dissociative electron ionisation of an isolated CHFI2 molecule into CHI2⁺, atomic fluorine and 2 outgoing electrons by r2SCAN-D4//ωB97X-D3(BJ) → thermochemical threshold energy at 0 K 12.12 eV
amorphous In-Ga-Zn oxide (In:Ga:Zn = 2:1:1), Ga atom (with a share of the trapped electrons; neighbours O at 1.84, 1.87 and 1.93 Å; nearest metal In at 2.81 Å; 1.62 Å from the defect) at an O vacancy (charge 0; the missing O was bonded to 2 In and 1 Ga; nearest metals Ga at 1.6 Å, In at 1.9 Å, In at 2.6 Å, Zn at 2.7 Å and Zn at 2.9 Å) by HSE06 ΔSCF on r2SCAN geometries (remark: not checked against measurements; a learned potential made the glass) → core-level Ga 2p binding-energy shift (relative to its element's mean in the defect-free film) -0.50 eV
Gd-substituted m-phase ZrO2 (P21/c) with a Gd cation fraction of 6.25% and a compensating O-vacancy fraction of 1.56%, clamped to the polar phase's (001) plane at +2% biaxial strain, in its own lowest orientation, one quasi-random Zr30Gd2O63 cell by DFT-LDA (remark: not checked against measurements) → mean static permittivity (at fixed strain) 19.0, static permittivity normal to the film (at fixed strain, with its long axis in the film's plane and its twofold axis in the film's plane) 21.4, mean optical permittivity 5.18, lowest principal static permittivity (at fixed strain) 16.4, middle principal static permittivity (at fixed strain) 19.3, highest principal static permittivity (at fixed strain) 21.4
AlF_ads on tungsten (110) by detailed balance with unit sticking on optB88-vdW//rev-vdW-DF2 (remark: the same calculation in rev-vdW-DF2 missed its lab check on binding energies) → log10 of the desorption rate constant in s⁻¹ (200 °C) -11.1, log10 of the desorption rate constant in s⁻¹ (300 °C) -6.4, log10 of the desorption rate constant in s⁻¹ (400 °C) -3.2
gas-phase dissociative ionization e⁻ + SiI(OMe) → SiI + OCH3⁺ (rearranged) + 2 e⁻ by ωB97M-V//ωB97X-D3(BJ) (remark: not checked against measurements) → thermochemical threshold energy at 0 K 11.88 eV
a-In–Ga–Zn–O with cation ratio In:Ga:Zn = 4:1:1, H atom (of a hydroxyl; nearest O at 1.014 and 1.56 Å; its O has In at 2.10 Å (which has 5 O), In at 2.13 Å (5 O)) at interstitial H (charge -1; as a hydroxyl; nearest metals In at 2.4 Å, In at 2.4 Å, In at 2.5 Å, In at 2.9 Å and Ga at 3.0 Å) by r²SCAN (remark: such values missed their lab check, which had only other elements; a learned potential made the glass; metals trap two of the electrons, and in HSE06 such forms are almost never as stable as charge +1; includes a lasting rearrangement of the glass) → quadrupole coupling C_Q of ²H 0.156 MHz, field-gradient asymmetry η 0.11
gaseous WOI, name: iodooxotungsten by B2GP-PLYP-D3(BJ)//ωB97X-D3(BJ) (remark: the doublet is spin-contaminated, so the true gap may differ much) → electronic energy of the doublet relative to the quartet 0.49 eV
Ru interstitial in amorphous SiBCN with an H content of 8%, charge +3, Fermi level at mid-gap, mean over cells' lowest sites by r2SCAN+rVV10 on r2SCAN geometries (remark: not checked against measurements; the glass is a bond-switching model; the guest binds to a flaw of the glass in some cells; the glass settled further in some cells; charge or spin leaves the guest in some cells) → solution energy (against bulk Ru) 3.78 eV, solution energy (against a free Ru atom) -2.89 eV
ZrSi [Cmcm], Zr self-interstitial, in an open site, not as a dumbbell, lowest such form found by r2SCAN + dilute-defect thermodynamics (remark: not checked against measurements) → effective (Arrhenius) formation energy at 300 °C (stoichiometric crystal) 9.19 eV, effective (Arrhenius) formation energy at 300 °C (0.2 at.% excess Si) 10.83 eV, effective (Arrhenius) formation energy at 300 °C (0.2 at.% excess Zr) 6.92 eV
clean a-InGaZnO4 slab, Cl atom (bonded to B, and to Zn of the surface) of intact adsorbed BCl3, coverage 0.86 per nm² by r2SCAN on r2SCAN+rVV10 geometries (remark: one small patch, and a learned potential made the glass; partly dissociated, with a bond stretched by over 18%; at best metastable, as a reacted form is lower) → Bader charge of Cl (ground state) -0.68 e, Bader charge of Cl (with the core hole, counting its charge) 0.00 e, adsorbate's gain of Bader electrons with the core hole (which overstates the charge transfer) 0.19
neutral Mo atom interacting with a neutral La atom in vacuum, lowest electronic state found, head-on collision, by centre-of-mass energy by scalar-relativistic CCSD(T) (remark: not checked against measurements; less sure, as one determinant describes the pair poorly) → distance of closest approach (at 300 eV) 0.970 Å
electron-induced dipolar dissociation of gaseous PCl2(NCO) into PCl2⁺ and NCO⁻ by B2GP-PLYP-D3(BJ)//ωB97X-D3(BJ) (remark: not checked against measurements) → thermochemical threshold energy at 0 K 8.64 eV
cubic BAs, Cr-on-B substitution, charge +1, 2 unpaired electrons, no free-carrier scattering, 1e20 defects/cm³ by PBEsol (partly with r2SCAN force constants) + T-matrix and Boltzmann transport (remark: the same calculation in r2SCAN missed its lab check on dopants that give free carriers; leaves out scattering by the defect's spin or reorientation; from a small supercell, whose images affect the defect strongly) → mean phonon-defect scattering rate (1.5 THz) 1.2 ns⁻¹, mean phonon-defect scattering rate (2 THz) 6.4 ns⁻¹, mean phonon-defect scattering rate (3 THz) 200 ns⁻¹, mean phonon-defect scattering rate (4 THz) 120 ns⁻¹, mean phonon-defect scattering rate (6 THz) 68 ns⁻¹, mean phonon-defect scattering rate (8 THz) 50 ns⁻¹
cubic InP [F-43m], Au-on-In substitution, net spin 2 μB at charge 0 and 1 μB at charge -1 by HISS (remark: the spin is unsure; such values missed their lab check) → vertical emission energy if radiative (electron capture at charge 0) 0.99 eV, vertical photoionization energy (electron release from charge -1) 1.32 eV, vertical emission energy if radiative (hole capture at charge -1) 0.41 eV, vertical photoionization energy (hole release from charge 0) 0.74 eV
amorphous In2O3, O atom (bonded to 4 In; 2.17 Å from the defect) at an O vacancy holding two H (charge +2; as one H on metal and a hydroxyl; the missing O was bonded to 4 In; nearest metals In at 2.0 Å, In at 2.3 Å, In at 2.4 Å, In at 3.0 Å and In at 3.7 Å) by HSE06 on r2SCAN geometries (remark: such values missed their lab check; a learned potential made the glass) → quadrupole coupling C_Q of ¹⁷O -2.62 MHz
gas-phase MgI2 fragmenting into MgI and atomic iodine by B2GP-PLYP-D3(BJ)//ωB97X-D3(BJ) (remark: not checked against measurements) → bond dissociation energy at 0 K 3.33 eV
Si(111), with one H on each top Si atom, etch step (*Si)GeH2(OH) + HF(g) → *SiH + GeH2F(OH)(g) (HF breaking the last Ge-Si back bond), 1.15 nm² cell by ωB97M-V//r2SCAN+rVV10 with a CCSD(T) cluster correction (remark: not checked against measurements) → adsorption energy before reaction (negative if bound) -0.49 eV, reaction energy (from the separated reactants to the separated products) -0.21 eV, reaction energy (from the separated reactants to the adsorbed products, before desorption) -0.43 eV, desorption energy of the gaseous product 0.22 eV
gaseous Cu(hfac)2, hfac: hexafluoroacetylacetonate by ωB97M-V//PBE0-D3(BJ) → ground-state spin multiplicity 2
gaseous Al(MeCp)(CH3)2 by ωB97X-D3(BJ) → dipole moment 1.22 D
silicon-rich hydrogenated amorphous silicon nitride (SiN:H) with 13% H (modelled as Si52N56H16), reaction Si-N + H2O → Si-OH + H-N of one molecule with one Si-N bond, at one 1.75 Å bond picked for a low transition state, with the attacked Si bonded to 3 N and 1 Si, and the leaving N to 1 H and 2 Si at angles of 109° and 123° to the bond by transition-state theory on r2SCAN+rVV10 (remark: not checked against measurements; the glass is a bond-switching model; may be several orders of magnitude too high; the attacked bond doesn't fully break; no tunnelling or back reaction) → log10 of the rate constant in s⁻¹ (once the molecule is beside the bond, 25 °C) 2.9, log10 of the rate per bond in s⁻¹ (in equilibrium with the gas at 1 bar, 25 °C) 2.9
amorphous Ta2O5 with 4.7 OH per nm², carrying the product of O-H* + Ru(dmbd)(CO)3 → O-Ru(CO)3(dmbd·H)*, reaction Ru(CO)3(dmbd·H)* + H2 → RuH(CO)3(dmbd·H)* + H* (with that H on an atom that held the fragment), 1.27 nm² cell, gas at 10 Pa by transition-state theory on HSE06-D3(BJ)//r2SCAN+rVV10 (remark: not checked against measurements; one patch of a glass that a learned potential made; the precursor's own reaction is doubtful; the saddle may be that of another motion; the slab has a lower form; with estimated vibrations) → log10 of the rate constant of the reaction from the adsorbed state in s⁻¹ (250 °C) 1.2
neutral Cl atom interacting with a neutral As atom in vacuum, lowest electronic state found, spin-unrestricted by scalar-relativistic r2SCAN → net number of unpaired spins (1.8 Å apart) 2, net number of unpaired spins (2 Å apart) 2
elementary step CH2CHC(O)CHCHC* + O* → CH2CHC(O)CHCC* + OH* on Rh(211) by RPBE//rev-vdW-DF2 → activation barrier from the separately adsorbed reactants 1.44 eV
formation of MoCl2* and O* from MoOCl2* on the Mo/N-terminated β-Mo2N(001) slab by RPBE//rev-vdW-DF2 → activation barrier from the adsorbed reactant 0.95 eV